Computed values

At the PET-OMAD-S (machine-learned potential) level, ordered LaZnAl2Si0.5Ge0.5 (Amm2) shows a transverse elastic wave velocity in the polycrystal of 2.295 km s⁻¹ and a θD from elastic constants of 287.0 K.

At the PET-OMAD-S (machine-learned potential) level, Mg2Cd4SeS3Te2 (P1) shows a transverse elastic wave velocity in the polycrystal of 1.776 km s⁻¹ and a θD from elastic constants of 197.1 K.

At the GGA-PBEsol level, ordered AlP0.4As0.6 (R3m) shows a transverse elastic wave velocity in the polycrystal of 3.617 km s⁻¹ and a θD from elastic constants of 428.7 K.

According to HSE, ordered Cs0.5Rb0.5InO (Cm) has a transverse elastic wave velocity in the polycrystal of 1.604 km s⁻¹ and a θD from elastic constants of 176.6 K.

According to GGA-PBEsol, K2SeSO8 (P1) has a transverse elastic wave velocity in the polycrystal of 1.826 km s⁻¹ and a θD from elastic constants of 236.6 K.

At the GGA-PBEsol level, ordered Zn0.5Cd0.5SnPAs (C2) shows a transverse elastic wave velocity in the polycrystal of 2.430 km s⁻¹ and a θD from elastic constants of 276.1 K.

According to GGA-PBEsol, SrCaHgP2 (Cmc21) has a transverse elastic wave velocity in the polycrystal of 2.452 km s⁻¹ and a θD from elastic constants of 280.8 K.

At the GGA-PBEsol level, Mo2SiGe (Cmmm) shows a transverse elastic wave velocity in the polycrystal of 2.673 km s⁻¹ and a θD from elastic constants of 366.1 K.

At the MACE-MPA-0 (machine-learned potential) level, Al3GaSiO8 (Cm) shows a transverse elastic wave velocity in the polycrystal of 5.008 km s⁻¹ and a θD from elastic constants of 767.2 K.

According to SevenNet-l3i5+D3(BJ) (machine-learned potential), Zn2PbGeP4 (I-4) has a transverse elastic wave velocity in the polycrystal of 2.138 km s⁻¹ and a θD from elastic constants of 256.0 K.

According to PET-OMat-S (machine-learned potential), Si6GeCSn4 (C2) has a transverse elastic wave velocity in the polycrystal of 2.990 km s⁻¹ and a θD from elastic constants of 347.1 K.

At the PET-OMAD-S (machine-learned potential) level, Pt4Pd3Au5 (Cm) shows a transverse elastic wave velocity in the polycrystal of 1.570 km s⁻¹ and a θD from elastic constants of 211.6 K.

According to PET-OMAD-S (machine-learned potential), ordered Ag2ZnSiSe2.5S1.5 (P1) has a transverse elastic wave velocity in the polycrystal of 1.898 km s⁻¹ and a θD from elastic constants of 226.3 K.

According to r²SCAN, Rh2Ni (Immm) has a transverse elastic wave velocity in the polycrystal of 3.263 km s⁻¹ and a θD from elastic constants of 464.4 K.

According to r²SCAN, Fr2Ag3Au3S4 (P-1) has a transverse elastic wave velocity in the polycrystal of 0.981 km s⁻¹ and a θD from elastic constants of 103.1 K.

According to PET-OMAD-S (machine-learned potential), CdZn5STe3Se2 (Cm) has a transverse elastic wave velocity in the polycrystal of 2.054 km s⁻¹ and a θD from elastic constants of 232.7 K.

According to HSE, TiZr2N (Immm) has a transverse elastic wave velocity in the polycrystal of 3.887 km s⁻¹ and a θD from elastic constants of 503.0 K.

At the MACE-MPA-0 (machine-learned potential) level, V6Mo3Al2Zn (Immm) shows a transverse elastic wave velocity in the polycrystal of 3.010 km s⁻¹ and a θD from elastic constants of 416.8 K.

According to PET-OMat-S+D3(BJ) (machine-learned potential), Mg2ZnCd3S2Se4 (P1) has a transverse elastic wave velocity in the polycrystal of 1.906 km s⁻¹ and a θD from elastic constants of 217.3 K.

At the r²SCAN level, AgZn3InTe5 (P1) shows a transverse elastic wave velocity in the polycrystal of 1.857 km s⁻¹ and a θD from elastic constants of 197.5 K.

At the GGA-PBEsol level, Zn2HfO4 (Imma) shows a transverse elastic wave velocity in the polycrystal of 2.761 km s⁻¹ and a θD from elastic constants of 406.7 K.

According to PET-MAD-S 1.6 (machine-learned potential), BaSr3AsSbBr2 (Pm) has a transverse elastic wave velocity in the polycrystal of 1.960 km s⁻¹ and a θD from elastic constants of 195.0 K.

At the rigid-ion Morse (force field) level, Zn4SiGeO8 (F-43m) shows a transverse elastic wave velocity in the polycrystal of 4.007 km s⁻¹ and a θD from elastic constants of 622.8 K.

At the PET-MAD-S 1.6 (machine-learned potential) level, Zn4SnGe3N8 (P1) shows a transverse elastic wave velocity in the polycrystal of 3.860 km s⁻¹ and a θD from elastic constants of 560.7 K.